{"formula": "amorphous In-Ga-Zn-O (In:Ga:Zn = 2:1:3)", "case": "O atom (bonded to 1 Ga and 2 Zn; to 1 Ga and 3 Zn without the defect; 2.23 Å from the defect) at an O vacancy (charge +2; the missing O was bonded to 2 Ga and 2 Zn; nearest metals Ga at 1.9 Å, Zn at 2.4 Å, Ga at 2.4 Å, Zn at 2.5 Å and Zn at 3.6 Å)", "xc": "r2SCAN meta-GGA", "remark": "not checked against measurements; a learned potential made the glass; includes a lasting rearrangement of the glass; without the cell's charged background, about 0.2 eV higher per unit of positive charge; with the core hole its sign may differ", "O 1s binding energy shift without final-state effects, relative to the O average in the defect-free film [eV]": -0.34, "O 1s binding energy shift in the initial-state approximation, relative to the same atom without the defect [eV]": -0.03}
{"formula": "amorphous In-Ga-Zn oxide (In:Ga:Zn = 2:3:1)", "case": "O atom (bonded to 1 In and 3 Ga; 3.94 Å from the defect) at interstitial H (charge -1; as H on metal; nearest metals Zn at 1.7 Å, Ga at 2.0 Å, In at 2.2 Å, In at 2.3 Å and Zn at 2.9 Å)", "xc": "r2SCAN meta-GGA", "remark": "not checked against measurements; a learned potential made the glass; usually not the lowest form at this charge; without the cell's charged background, about 0.2 eV higher per unit of positive charge; with the core hole its sign may differ", "O 1s binding energy shift without final-state effects, relative to the O average in the defect-free film [eV]": 0.12, "O 1s binding energy shift in the initial-state approximation, relative to the same atom without the defect [eV]": -0.18}
{"formula": "amorphous Ga-Zn oxide (Ga:Zn = 2:1)", "case": "O atom (bonded to 2 Ga and 2 Zn; 2.71 Å from the defect) at interstitial H (charge -1; as H on metal; nearest metals Ga at 1.6 Å, Zn at 2.5 Å, Zn at 3.0 Å, Zn at 3.1 Å and Zn at 3.2 Å)", "xc": "r2SCAN meta-GGA", "remark": "not checked against measurements; a learned potential made the glass; usually not the lowest form at this charge; without the cell's charged background, about 0.2 eV higher per unit of positive charge; with the core hole its sign may differ", "O 1s binding energy shift without final-state effects, relative to the O average in the defect-free film [eV]": -0.52, "O 1s binding energy shift in the initial-state approximation, relative to the same atom without the defect [eV]": -0.65}
{"formula": "amorphous InGaO_x (In/Ga = 1/5)", "case": "O atom (bonded to 1 In and 2 Ga; 3.67 Å from the defect) at an O vacancy holding one H (charge +1; as H on metal; the missing O was bonded to 3 Ga; nearest metals Ga at 2.0 Å, Ga at 2.1 Å, Ga at 2.2 Å, In at 3.5 Å and In at 3.7 Å)", "xc": "r2SCAN meta-GGA", "remark": "not checked against measurements; a learned potential made the glass; without the cell's charged background, about 0.2 eV higher per unit of positive charge; with the core hole its sign may differ", "O 1s binding energy shift without final-state effects, relative to the O average in the defect-free film [eV]": -0.07, "O 1s binding energy shift in the initial-state approximation, relative to the same atom without the defect [eV]": -0.02}
{"formula": "amorphous InZnO_x (In/Zn = 1/5)", "case": "O atom (bonded to 4 Zn; 3.19 Å from the defect) at an O vacancy holding two H (charge +2; as one H on metal and a hydroxyl; the missing O was bonded to 2 In and 2 Zn; nearest metals Zn at 1.9 Å, Zn at 1.9 Å, In at 2.6 Å, In at 2.9 Å and Zn at 3.3 Å)", "xc": "r2SCAN meta-GGA", "remark": "not checked against measurements; a learned potential made the glass; without the cell's charged background, about 0.2 eV higher per unit of positive charge; with the core hole its sign may differ", "O 1s binding energy shift without final-state effects, relative to the O average in the defect-free film [eV]": 0.02, "O 1s binding energy shift in the initial-state approximation, relative to the same atom without the defect [eV]": -0.06}
{"formula": "amorphous In-Ga-Zn oxide (In:Ga:Zn = 3:2:1)", "case": "O atom (bonded to 2 In, 1 Ga and 1 Zn; 3.02 Å from the defect) at interstitial H (charge -1; as H on metal; nearest metals In at 1.9 Å, In at 2.2 Å, In at 2.7 Å, In at 2.8 Å and Ga at 2.9 Å)", "xc": "r2SCAN meta-GGA", "remark": "not checked against measurements; a learned potential made the glass; usually not the lowest form at this charge; without the cell's charged background, about 0.2 eV higher per unit of positive charge; with the core hole its sign may differ", "O 1s binding energy shift without final-state effects, relative to the O average in the defect-free film [eV]": -0.20, "O 1s binding energy shift in the initial-state approximation, relative to the same atom without the defect [eV]": -0.28}
{"formula": "amorphous InZnO_x (In/Zn = 1/1)", "case": "O atom (bonded to 2 In and 2 Zn; 3.62 Å from the defect) at an O vacancy with one H 2.0 Å away (charge -1; as H on metal; the missing O was bonded to 3 In and 1 Zn; the metals nearest to the vacant site are Zn at 1.5 Å, In at 2.0 Å, In at 2.3 Å, In at 2.8 Å and In at 3.0 Å)", "xc": "r2SCAN meta-GGA", "remark": "not checked against measurements; a learned potential made the glass; it may ionize in a larger cell; metals trap two of the electrons, and in HSE06 such forms are almost never as stable as charge +1; without the cell's charged background, about 0.2 eV higher per unit of positive charge; with the core hole its sign may differ", "O 1s binding energy shift without final-state effects, relative to the O average in the defect-free film [eV]": -0.35, "O 1s binding energy shift in the initial-state approximation, relative to the same atom without the defect [eV]": 0.04}
{"formula": "amorphous In-Ga-Zn-O (In:Ga:Zn = 1:4:1)", "case": "O atom (bonded to 1 In, 1 Ga and 1 Zn; 3.29 Å from the defect) at an O vacancy holding one H (charge -1; as H on metal; the missing O was bonded to 1 In and 2 Ga; nearest metals Ga at 1.8 Å, Ga at 2.0 Å, In at 2.5 Å, Zn at 3.3 Å and Ga at 3.4 Å)", "xc": "r2SCAN meta-GGA", "remark": "not checked against measurements; a learned potential made the glass; it may ionize in a larger cell; metals trap two of the electrons, and in HSE06 such forms are almost never as stable as charge +1; without the cell's charged background, about 0.2 eV higher per unit of positive charge; with the core hole its sign may differ", "O 1s binding energy shift without final-state effects, relative to the O average in the defect-free film [eV]": -0.83, "O 1s binding energy shift in the initial-state approximation, relative to the same atom without the defect [eV]": -0.23}